First-principles data

Task: estimate the r²SCAN result for substitutional B (B_W) in the off-centre configuration in WSi₂ (I4/mmm) (remark: not checked against measurements; only metastable, as the same atoms are lower as a pair).
Answer: ΔEf relative to the most stable B site (Si-rich limit set by E_f = 0 for a native defect) 0.47 eV